Simulation summary

RPBE on r²SCAN geometries predicts that the recoil ejection of HfCl from the surface of rearranged form of bare monoclinic HfO2(001), then modified (O replaced by 2 Cl: 0.9 per nm²) (kick along the outward normal to the group HfCl as a whole, which has 4 Hf-O bonds to the surface and whose Hf lies 1.77 Å below the highest atom, 1.06 nm² cell at 0 K) (remark: not checked against measurements) has a frozen-geometry removal energy E_rem of neutral HfCl of 16.63 eV.

RPBE on r²SCAN geometries predicts that the recoil ejection of SiBr from the surface of Si(111), with one H on each top Si atom, then modified (H replaced by Br: 2.6 per nm²) (kick along the outward normal to the group SiBr as a whole, which has 3 Si-Si bonds to the surface and whose Si lies 2.25 Å below the highest atom, 1.15 nm² cell at 0 K) (remark: the same calculation in r2SCAN missed its lab check on differences between elements' cohesive energies) has a frozen-geometry removal energy E_rem of neutral SiBr of 5.33 eV.

r²SCAN+rVV10 on r²SCAN geometries gives the recoil ejection of In from the surface of bare InP(110) surface (recoil of an In lying 0.64 Å below the topmost atom (3 In-P bonds to the surface) at 25° to the outward normal, random open azimuth, 1.47 nm² supercell at 0 K) (remark: not checked against measurements) a neutral In removal energy at frozen geometry of 6.17 eV.

r2SCAN gives the recoil ejection of W from the surface of surface obtained by adding 1.2 O atoms per nm² to bare W(110) (outward normal kick, W site with 10 W-W and 1 W-O bonds to the surface, 1.16 Å down from the uppermost atom, 0.85 nm² surface cell at 0 K) (remark: this method missed its lab check on differences between elements' cohesive energies; the free atom's calculated spin isn't the real one's) a neutral W removal energy at frozen geometry of 10.30 eV.

r²SCAN+rVV10 on r²SCAN geometries gives the recoil ejection of AlF2 from the surface of reconstructed a-Al2O3 surface with OH, further modified with 5.4 HF per nm² (AlF2 kicked collectively along the outward normal, 2 Al–O + 1 Al–F bonds to the surface, Al depth 1.29 Å below the top atom, cell area 1.11 nm², 0 K) (remark: not checked against measurements; a learned potential made the glass) a frozen-geometry removal energy E_rem of neutral AlF2 of 9.81 eV.